Cu3Pt2Sr [P6/mmm], in the unit cell of SrPt2Au3 by LDA -> calculated Eg 0.00 eV
CaSr3Se8 [P2] by HSE -> calculated Eg 1.45 eV
SnMgLi2Se3S [P1] by HSE -> calculated Eg 2.99 eV
Zn3PbSe2Te2 [Amm2] by rSCAN -> calculated Eg 1.13 eV
1T-silicon ditelluride, +2.4% equibiaxial strain in (0001) by M06-SX -> calculated Eg 0.00 eV
Zn2CdMg2Se5 [R3m], +1.5% equibiaxial strain in (0001) by LAK -> calculated Eg 2.09 eV
PtMnF6 [R-3], uniaxial [11-20] strain of +1% by HSE -> calculated Eg 3.78 eV
Zn2Au2La [I4/mmm] by HISS+SOC -> calculated Eg 0.00 eV
SrGeF6 [Fm-3m] by HSE -> calculated Eg 8.68 eV
Ga4In3P4As3 [R3m], in the unit cell of In3Al4P4As3 by HSE12s -> calculated Eg 0.86 eV
Ti4S3Se3Te2 [P3m1] by HISS -> calculated Eg 0.00 eV
GaCo4Y [F-43m], uniaxial [001] strain of -3% by LDA+SOC -> calculated Eg 0.00 eV
ZrMn2O6 [P-31m], at 10 GPa by PBEsol+DMFT (remark: not the ground state) -> calculated Eg 2.52 eV
wurtzite boron phosphide [P63mc] by GLLB-SC -> calculated Eg 1.60 eV [expt.: BP (F-43m): band gap = 2.02 eV]
lanthanum hafnate [C2/m], in the unit cell of La2Ti2O7 by RS-DDH -> calculated Eg 6.08 eV [expt.: La2Hf2O7 (amorphous): optical gap = 5.43 eV (film, indirect, annealed at 850 C, transmittance Tauc plot)]
SnInSe3 [P-31m] by HSE12s -> calculated Eg 0.73 eV
Sn2GaCuBa [I4mm] by GGA-PBEsol -> calculated Eg 0.00 eV
In4Sb3Bi [P-43m] by LDA (VWN) -> calculated Eg 0.00 eV
TaYAs [I4/mmm], +2.25% equibiaxial strain in (001) by optB88-vdW -> calculated Eg 0.00 eV
Zn3IrBa [I4mm] by HSE -> calculated Eg 0.00 eV
titanium monosulfide [P63/mmc], shear strain of +3% between the [11-20] and [1-100] directions by HSE -> calculated Eg 0.00 eV
V3Sb [Pm-3n], in the unit cell of V3Ge by HSE12s -> calculated Eg 0.00 eV [expt.: unstrained V3Sb (A15, Pm-3n): band gap = 0 eV (a metal, no gap)]
WNb2 [I4/mmm] by HSE -> calculated Eg 0.00 eV
beta-tin [I41/amd] by HSE -> calculated Eg 0.00 eV [expt.: band gap = 0 eV (a metal, no gap)]